DFT results

Ge_Al substitutional defect at the (101) symmetric [010]-tilt grain boundary in θ-CuAl2, solute concentration at the boundary of 1 atom/0.92 nm² by RPBE (remark: not checked against measurements; a lower structure of the clean boundary exists) -> change in Griffith work of interfacial separation per solute atom (Rice-Wang, negative if embrittling), solute at the energetically preferred site on either fracture surface -0.55 eV
Sn solute at the hcp Ru Σ7 (0001) twist grain boundary, solute concentration at the boundary of 1 atom/1.33 nm² by RPBE (remark: only its sign in r2SCAN was checked against measurements) -> change in Griffith work of interfacial separation per solute atom (Rice-Wang, negative if embrittling), solute at the energetically preferred site on either fracture surface -1.67 eV